Simulation summary

Compound, Symmetry, Case, Functional, Remark, Result
CdSnAs2, No. 115, "Bi substitutional on As (BiAs), 1 in 16", DFT (r2SCAN), -, lattice constant a 4.301 Å; lattice constant c 6.253 Å; mean distance from the doped site to its 4 nearest neighbours 2.879 Å; change in volume per atom 1.919 %
zinc-blende ZnS, F-43m, "Sc substituting for Zn, 1 in 27", DFT (r2SCAN), "doubtful: the moment doesn't fit the electron count, so bands are partly filled on this k-mesh", net spin moment of the cell 0.750 μB; largest spin moment on one atom 0.443 μB
InGa3Al3As7, No. 160, "neutral In-on-Ga antisite (InGa) (site 1 of 3), 42-atom cell, from the pure elements", DFT (LDA), doubtful: it includes the strain energy of another functional's geometry, formation energy 0.18 eV
ScAgCuAl, No. 216, "Pb substitutional on Al (PbAl), 1 in 8", DFT (PBEsol), -, substitution energy 0.69 eV
thortveitite-type Sc2Ge2O7, -, "P substitutional on O (PO) (site 2 of 3), 1 in 21", DFT (r2SCAN), -, net spin moment of the cell 1 μB; largest spin moment on one atom 0.391 μB
Y3IrPdAgIn3, No. 143, "neutral interstitial Ir (Ir_{i}), 27-atom cell, from the pure elements", DFT (PBEsol), -, formation energy 1.46 eV
La2BiTe, No. 141, -, DFT (PBEsol), without LO-TO splitting, highest zone-center phonon frequency 142 cm⁻¹
(1 1 0)-oriented Gd2AgZn surface, No. 123, 5.1 Å film, DFT (PBEsol), -, mean distance to the nearest neighbour 2.943 Å; distance between the film's outermost nuclei 2.660 Å; shortest distance between two atoms 2.938 Å
SnGe, No. 194, -, DFT (r2SCAN), -, lattice constant a 4.327 Å; lattice constant c 14.19 Å; density 5.522 g/cm³; mean distance to the nearest neighbour 2.555 Å; mean distance from Ge to its 4 nearest neighbours 2.604 Å
Nb2CrMn, No. 123, "neutral Cr-on-Nb antisite (CrNb), 32-atom cell", vdW-DF-cx, -, density of states within about 0.4 eV of the Fermi level 0.732 states/eV per atom
Bi6TeO12, No. 148, "Ge substitutional on Bi (GeBi), 16.7% Ge", hybrid DFT (HSE06), -, calculated widest gap near the Fermi level 1.920 eV; calculated gap between filled and empty levels 1.920 eV; net spin moment of the cell 1 μB; largest spin moment on one atom 0.162 μB
Mg3CdSc6Ag2, No. 107, -, MACE-MPA-0 (machine-learned potential), -, volume 22.0 Å³ per atom
Mg3CdZn2O6, No. 25, "Hg substitutional on Zn (HgZn) (site 1 of 2), 1 in 8", hybrid DFT (HSE06), -, calculated widest gap near the Fermi level 2.388 eV; calculated gap between filled and empty levels 2.388 eV
(11-20)-oriented FrRuF6 surface, No. 166, 8.1 Å film, DFT (PBEsol), -, calculated band gap 1.29 eV
(1 1 0)-oriented RuRhAl2 surface, No. 225, 10.5 Å film, DFT (r2SCAN), -, surface energy 2.43 J/m²
FeCoMn4, No. 11, -, DFT (LDA), doubtful, calculated band gap 0.00 eV
BaIr2B2, No. 139, "neutral Ba vacancy (VBa), 25-atom cell", TM, -, density of states within about 0.4 eV of the Fermi level 0.306 states/eV per atom
FeIr2Rh, -, "(100) film, about 8 Å thick ({110} on the underlying tetragonal axes), with Cr for the outermost Fe", DFT (r2SCAN), -, density of states within about 0.2 eV of the Fermi level 1.259 states/eV per atom; spin polarisation near the Fermi level 22.24 %; largest spin moment on one atom 3.249 μB
Mg5Pt2, No. 2, "neutral Mg vacancy (VMg) (next to 8 Mg and 4 Pt), 28-atom cell, Pt-rich", DFT (PBEsol), -, formation energy 0.78 eV
In8P3As5, No. 156, "neutral As vacancy (VAs) (site 2 of 5), 48-atom cell", DFT (LDA), -, calculated gap between filled and empty levels 0.000 eV
anti-Th3P4-type Y4Sb3, -, "Bi substitutional on Sb (BiSb), 1 in 12", DFT (PBEsol), -, density of states within about 0.4 eV of the Fermi level 0.872 states/eV per atom
LiBrF4, No. 82, -, RS-DDH, -, calculated widest gap near the Fermi level 7.674 eV; calculated gap between filled and empty levels 7.674 eV
Al7As3Sb4, R3m, "neutral Sb-on-As antisite (site 3 of 3), 42-atom cell, from the pure elements", DFT (LDA), doubtful: it includes the strain energy of another functional's geometry, formation energy 0.33 eV
(1 0 0)-oriented In2GaAl2Sb5 surface, No. 119, 4.5 Å film, hybrid DFT (HSE06), -, electron affinity 3.71 eV